DFT results

RPBE//r²SCAN+rVV10 predicts that the reaction HCl(g) → HCl(surface, split or whole) on hydroxylated wurtzite ZnO(0001) (5.6 bridging OH/nm²) following adsorption of 5.5 HCl/nm² (in-plane supercell area: 1.08 nm2) (remark: not checked against measurements; a rebuilt layer, which a real surface needn't reach; the polar slab has an unscreened field) has a cumulative average reaction energy up to this coverage, starting from zero of -1.32 eV and a ΔE$_{r}$ averaged over the coverage interval starting at 3.7 nm⁻² and ending at this coverage of -0.83 eV.
PBEsol gives an individual N atom on the (110) surface of Ta (remark: the same calculation in r2SCAN+rVV10 missed its lab check on barriers) a surface migration energy by the hopping mechanism, easiest direction of 1.519 eV.
r2SCAN gives B$_{\mathrm{N}}$ in ordered Ga$_{0.125}$Al$_{0.875}$N (Cm, #8) (at the 4b lattice site of an ordered alloy, surrounded by 3 aluminum and 1 gallium atoms averaging 1.90 Å from the site) (remark: this charge state isn't settled) a d$_{NN}$(B–N) at q = +4 of 1.50 Å, a displacement of B from the lattice site in charge state +4 of 2.48 Å, a d$_{NN}$(B–Ga) at q = +1 of 2.07 Å and a displacement of B from the lattice site in charge state +1 of 0.04 Å.
PBE0-D3(BJ)/SMD//B3LYP-D4 gives the aqueous cleavage of the Si-O bond of SiF3-OSiH3 (a cluster model of SiO2) by water (helped by NH4⁺) (3 further explicit waters, etchant at 1 mol/L, associative path) (remark: this method missed its lab check; the change with temperature is unreliable) a lg(k/s⁻¹) per bond from Eyring theory at 80 °C and c(etchant) = 1 mol/L of 4.6.
optB88-vdW//rev-vdW-DF2 gives AlH$_{2}$Cl adsorbed on the Al-terminated Al$_{3}$Ta(110) surface (remark: the same calculation in rev-vdW-DF2 missed its lab check) an adsorption energy E$_{ads}$ (negative = bound) of -2.06 eV and a formation energy w.r.t. Al(s) + HCl(g) + H$_{2}$(g) of -2.45 eV.
rev-vdW-DF2 predicts that the reaction CH3CH(CH3)OH* → CH3CH(CH3)O* + H* on Si-terminated C49-TiSi2(021) (axes a < c < b) (remark: not checked against measurements) has a ΔE$_{r}$ (each adsorbed species calculated separately) of -1.45 eV.
transition-state theory on rev-vdW-DF2//r²SCAN+rVV10 gives the etch step (*O)3SiBr + HF(g) → (*O)3SiF + HBr(g) (HF replacing Br) on (101) surface of α-cristobalite SiO$_{2}$ with a single-silanol density of 4.9 nm⁻² (lateral cell size: 1.63 nm²) (remark: r2SCAN+rVV10 missed its lab check on barriers) a log10 of the forward rate per vacant site (s⁻¹) from the gas at a reactant partial pressure of 1 Torr and 25 °C of -14.6, a log10 of the forward rate per vacant site (s⁻¹) from the gas at a reactant partial pressure of 1 Torr and 250 °C of -7.3, a log10 of the forward rate per vacant site (s⁻¹) from the gas at a reactant partial pressure of 1 Torr and 600 °C of -3.3, a common logarithm of the rate coefficient in s⁻¹ for crossing the barrier from the adsorbed state at 25 °C of -12.4, a common logarithm of the rate coefficient in s⁻¹ for crossing the barrier from the adsorbed state at 250 °C of -1.8 and a common logarithm of the rate coefficient in s⁻¹ for crossing the barrier from the adsorbed state at 600 °C of 3.9.
r2SCAN predicts that the Bi$_{\mathrm{Si}}$–N$_{\mathrm{i}}$ complex in Si-I (charge 0, Cs symmetry, local vibrational mode: the highest of 3) has a mode frequency (harmonic) of 1022 cm^-1, a harmonic vibrational frequency (64-site supercell, single k-point) of 1030 cm^-1 and a localised-mode wavenumber in the harmonic approximation for ¹⁵N rather than ¹⁴N on the defect's N site of 995 cm^-1.
RPBE//r²SCAN+rVV10 predicts that the reaction HF(g) → HF(surface, split or whole) on fluorinated rutile SnO2(110), with 4.7 terminal F and 4.7 bridging F per nm², after adsorbing 0.8 HF per nm² (1.29 nm² cell) (remark: not checked against measurements; sensitive to the slab's thickness) has a cumulative average reaction energy up to this coverage, starting from zero of -0.01 eV.
HSE06 predicts that Pt$_{\mathrm{i}}$ in beta-Si$_{3}$N$_{4}$ (charge -1, spin 1/2, about C3h symmetry, nucleus: N with 3 Si at 1.72 to 1.76 Å, 2.93 Å from the atom with the most spin, mean of 6 alike) (remark: this charge is never the stable one) has a ¹⁴N A-tensor eigenvalue of smallest magnitude of 4.70 MHz, a ¹⁴N principal hyperfine coupling constant (middle by magnitude) of 4.74 MHz, a principal ¹⁴N hyperfine coupling constant of largest magnitude of 9.27 MHz and a core-polarization contribution to the ¹⁴N isotropic hyperfine coupling constant of -1.33 MHz.
PBEsol + Boltzmann transport with a constant mean free path predicts that AgTe$_{3}$ (Im$\bar{3}$m, #229) (DFT-r2SCAN optimised crystal structure) (remark: the same calculation in r2SCAN missed its lab check; without dispersion, so weakly bound layers or chains may lie too far apart; the lattice has imaginary phonons at 295 K in one or more functionals) has a normal Hall coefficient at 295 K (low field, negative for n-type conduction) of -0.732 ×10⁻¹⁰ m³/C.
HSE06 on r²SCAN geometries gives an O atom (bonded to 3 Ga; 2.92 Å from the defect) at interstitial H (charge -1; as a hydroxyl; nearest metals Ga at 2.5 Å, Ga at 2.5 Å, Ga at 2.6 Å, Ga at 2.7 Å and Ga at 2.7 Å) in amorphous Ga2O3 (remark: such values missed their lab check; a learned potential made the glass; metals trap two of the electrons, and in HSE06 such forms are almost never as stable as charge +1; includes a lasting rearrangement of the glass) a nuclear quadrupole coupling constant C_Q of ¹⁷O of 5.84 MHz.
r2SCAN gives a free-standing 0.72 nm thick (110) film of ScAl$_{3}$ (Pm$\bar{3}$m, #221) (5 atomic layers, Al-terminated on both sides, T = 300 K, transport along [1$\bar{1}$0]) (remark: not checked against measurements) a Sharvin conductance per unit width of 6.08 G₀/nm, a ballistic Landauer conductance per cross-sectional area G/A of 0.652 ×10¹⁵ S/m², a ballistic conductance per unit area relative to bulk of 1.14 and a conductivity relative to bulk at the same constant relaxation time of 0.808.
vdW-DF2 gives SiMeCl3 adsorbed on bare RuAl(110) (associative (non-dissociative) adsorption at 1.00 nm⁻²) (remark: the same calculation in r2SCAN+rVV10 missed its lab check; at best metastable, as a reacted form is lower in r2SCAN+rVV10) an adsorption energy (negative if bound) of -0.49 eV.
r2SCAN predicts that a Si dangling bond (backed by three Si, a centre of the Pb family) near the interface of SiO2 on Si0.75Ge0.25(110) strained to Si (0.7 Å into the Si0.75Ge0.25 from interface 2, total charge 0, reaction: Si• + H2 → Si-H + H) (remark: one path at one site in one model; the released atom ends up bonded, not free; the same calculation in HSE06 missed its lab check) has a ΔE‡ (forward) of 1.01 eV, a reverse barrier of 0.61 eV and a ΔE = E$_{final}$ − E$_{initial}$ of 0.40 eV.
r²SCAN+rVV10 predicts that Hf-doped layered hexagonal Al$_{0.67}$Sc$_{0.33}$N with charge-compensating cation vacancies (Hf on 12.5%, vacancies on 4.17% of cation sites), layers held flat (relaxed lattice parameters and positions (zero stress), one Al$_{24}$Sc$_{16}$Hf$_{6}$N$_{48}$ SQS, no configurational averaging) has an effective number of nearest neighbors of Al of 4.3, an average bond length of Al of 1.973 Å, an effective number of nearest neighbors of Sc of 4.7, an average bond length of Sc of 2.122 Å, an effective number of nearest neighbors of Hf of 4.8 and an average bond length of Hf of 2.093 Å.
HISS predicts that V$_{\mathrm{Si}}$ in sinoite (Si$_{2}$N$_{2}$O) (net magnetization 1 μB (q = -1), 0 μB (q = -2), metastable geometry for q = -1) (remark: one charge is never the lowest (negative U); such values missed their lab check) has a relaxation energy in charge state -1, from the equilibrium geometry of charge state -2 of 1.19 eV, a Huang–Rhys factor for lattice relaxation after the charge-state change -2 → -1, evaluated in charge state -1 of 17, an effective harmonic phonon energy of the q = -1 potential energy curve in the -1/-2 configuration coordinate diagram of 61 meV, a relaxation energy in charge state -2, from the equilibrium geometry of charge state -1 of 1.23 eV, a Huang–Rhys factor for lattice relaxation after the charge-state change -1 → -2, evaluated in charge state -2 of 17 and an effective harmonic phonon energy of the q = -2 potential energy curve in the -1/-2 configuration coordinate diagram of 65 meV.
r²SCAN-D4//ωB97X-D3(BJ) gives the H⁻ + Te(SiH$_{3}$)⁺ ion-pair channel of gas-phase TeH(SiH$_{3}$) under electron impact (remark: not checked against measurements) a thermochemical threshold at 0 K of 10.52 eV.
r²SCAN+rVV10 predicts that an unsupported 6-cation-layer ZrO$_{2}$ (110) slab cleaved from the tetragonal P42/nmc phase (Miller indices referred to a 3.6 × 3.6 × 5.2 Å cell, 1×2 surface cell, clean surfaces, symmetry-constrained) (remark: not checked against measurements; keeps its phase only while its symmetry is held) has a mean cation–anion bond length in cation layer 1 (numbered from the surface, average of the two faces) of 2.089 Å, a mean cation–anion bond length in cation layer 2 (numbered from the surface, average of the two faces) of 2.136 Å and a mean cation–anion bond length in cation layer 3 (numbered from the surface, average of the two faces) of 2.164 Å.
LAK on r²SCAN geometries gives an O atom (bonded to 3 Ga; 2.74 Å from the defect) at interstitial H (charge +1; as a hydroxyl; nearest metals Ga at 2.5 Å, In at 2.7 Å, Ga at 2.8 Å, Zn at 2.8 Å and In at 2.9 Å) in amorphous multicomponent oxide with In, Ga and Zn cations in a mole ratio of 2:2:1 (remark: such values missed their lab check; a learned potential made the glass) a nuclear quadrupole coupling constant C_Q of ¹⁷O of -2.66 MHz.
r2SCAN gives an ordered alloy with Sb on 1 of 8 N sites in AlN (P6$_{3}$mc, #186) (wurtzite, charge-neutral Al$_{8}$N$_{7}$Sb supercell, space group P3m1, uniaxial tension along [0001], other stress components relaxed) a shortest Al–N bond length at peak stress among bonds present in the unstrained crystal of 1.91 Å, a largest separation of initially neighbouring aluminum and nitrogen atoms at the highest stress reached of 2.46 Å, a shortest Al–Sb bond length at peak stress among bonds present in the unstrained crystal of 2.41 Å and a largest separation of initially neighbouring aluminum and antimony atoms at the highest stress reached of 2.54 Å.
LDA predicts that monoclinic (P21/c) Hf0.5Zr0.5O2 with Ce on 12.5% of the cation sites (clamped to the polar phase's (001) plane at -2% biaxial strain, in its own lowest orientation, one quasi-random Hf14Zr14Ce4O64 cell) (remark: not checked against measurements; the monoclinic phase is strongly distorted) has a one third of the trace of the static dielectric tensor at fixed strain of 20.5, a static relative permittivity perpendicular to the film plane, strain held fixed, long axis along the normal and twofold axis lying in the plane of 18.8, an ε$_{∞}$ (mean) of 5.45, a lowest eigenvalue of the clamped static dielectric tensor of 18.7, an intermediate principal static dielectric constant at constant strain of 19.2 and a maximum principal static dielectric constant, strain-clamped of 23.6.
PBEsol on rescaled r²SCAN geometries gives F$_{\mathrm{i}}$ in Cu (Fm$\bar{3}$m, #225) (F at its most stable position, relative to F$_{2}$ gas) (remark: not checked against measurements) a heat of solution without zero-point correction of 0.64 eV and a heat of solution with the ZPE correction calculated in r2SCAN of 0.67 eV.
r²SCAN molecular dynamics predicts that the recoil ejection of GeCl from the surface of Si0.5Ge0.5(100)-(2×1), with one Cl on each dimer atom (kick 25° from the outward normal at a random open azimuth to the group GeCl as a whole, which has 2 Ge-Ge and 1 Ge-Si bonds to the surface and whose Ge lies 2.05 Å below the highest atom, 1.22 nm² cell at 0 K, one trajectory after a recoil of 7.157 eV) has a Δz of GeCl at 184.56 fs of 3.51 Å, a Δz of GeCl at 228.28 fs of 4.04 Å, a Δz of GeCl at 272 fs of 4.53 Å and a Δz of GeCl at 315.72 fs of 5.00 Å.
harmonic transition-state theory on optB88-vdW//rev-vdW-DF2 predicts that the reaction NH$_{2}$* + O* → NH* + OH* on the Al/Rh-terminated RhAl(110) surface (remark: the same calculation in rev-vdW-DF2 missed its lab check on barriers) has a log10(k$_{f}$/s⁻¹) at 200 °C, per site at unit coverages of 1.2, a log10(k$_{f}$/s⁻¹) at 300 °C, per site at unit coverages of 3.2, a log10(k$_{f}$/s⁻¹) at 400 °C, per site at unit coverages of 4.6 and a log10 of the backward rate constant in site⁻¹ s⁻¹ at 300 °C and unit coverages of 3.9.
LDA predicts that Sr$_{4}$Ti$_{3}$O$_{10}$ (Ruddlesden-Popper) ((001) film at -3% biaxial strain, space group Cmce, the ideal Ruddlesden-Popper cell's axes a ≤ b) (remark: not checked against measurements; the Ruddlesden-Popper cell can't hold tilts that may lower it) has a cell parameter a of 3.734 Å, a lattice constant b of 3.734 Å, a c of 28.542 Å, a volume per formula unit of 198.93 Å^3 and a mean octahedron–anion–octahedron bond angle of 166.8 deg.
rev-vdW-DF2 gives adsorbed SiH$_{3}$SiH$_{2}$ on the silicon-terminated (111) surface of CoSi$_{2}$ already bearing 5.4 SiCl per square nanometer (periodic surface cell of 1.12 square nanometres) (remark: this method missed its lab check on clean surfaces; a bond is so stretched that an adsorbate may be little more than its pieces) a coverage-induced change in adsorption energy from the clean surface (positive if weaker) of 0.46 eV.
r2SCAN gives an O atom (bonded to 1 In and 3 Ga; 3.33 Å from the defect) at interstitial H (charge -1; as a hydroxyl; nearest metals Zn at 2.4 Å, Zn at 2.5 Å, Ga at 2.5 Å, Zn at 2.8 Å and In at 3.1 Å) in amorphous multicomponent oxide with In, Ga and Zn cations in a mole ratio of 1:3:2 (remark: such values missed their lab check; a learned potential made the glass; metals trap two of the electrons, and in HSE06 such forms are almost never as stable as charge +1; includes a lasting rearrangement of the glass; the sign means little, as η is near 1) a nuclear quadrupole coupling constant C_Q of ¹⁷O of 2.70 MHz and a η (EFG) of 0.93.
r2SCAN predicts that an O atom (bonded to 4 In; 3.21 Å from the defect) at an O vacancy holding two H (charge 0; as two H on metals; the missing O was bonded to 2 In, 1 Ga and 1 Zn; nearest metals Zn at 1.9 Å, Ga at 2.1 Å, In at 2.5 Å, In at 3.1 Å and In at 3.6 Å) in amorphous multicomponent oxide with In, Ga and Zn cations in a mole ratio of 3:2:1 (remark: not checked against measurements; a learned potential made the glass; with the core hole its sign may differ) has an initial-state contribution to the O 1s binding energy shift from the average over O atoms in the defect-free film of -0.56 eV and an initial-state O 1s core-level binding energy shift relative to the same atom in the defect-free structure of -0.11 eV.
r2SCAN gives a Zn atom (bonded to 4 O; 2.64 Å from the defect) at interstitial H (charge -1; as a hydroxyl; nearest metals Zn at 2.4 Å, Zn at 2.4 Å, Zn at 2.6 Å, Zn at 2.6 Å and Zn at 2.7 Å) in amorphous gallium zinc oxide with an atomic Ga:Zn ratio of 1:5 (remark: not checked against measurements; a learned potential made the glass; metals trap two of the electrons, and in HSE06 such forms are almost never as stable as charge +1; includes a lasting rearrangement of the glass; without the cell's charged background, about 0.2 eV higher per unit of positive charge; with the core hole its sign may differ) an initial-state contribution to the Zn 1s binding energy shift from the average over Zn atoms in the defect-free film of -0.02 eV and an initial-state Zn 1s core-level binding energy shift relative to the same atom in the defect-free structure of -0.29 eV.
r²SCAN+rVV10 predicts that one Bi atom on free-standing monolayer 1H-WS2 with a vacancy of one W and all its six S neighbours (where it lands) (remark: this method missed its lab check) has an absolute out-of-plane displacement from the sheet mid-plane of 0.00 Å.
LDA on r²SCAN+rVV10 geometries gives a free-standing HfO$_{2}$ slab (parent phase: monoclinic P21/c, orientation: (001), cation layers: 6) (2×1 cell, bare, doped with 2 Al for Hf and 1 O vacancy per 53 Å² cell, dopants in the middle layers) (remark: not checked against measurements) an energy to dissolve Al from α-alumina, with the displaced host cations forming monoclinic HfO$_{2}$ of 1.513 eV per Al and a doping-induced change in vacuum-level offset (absolute value) of 0.20 eV.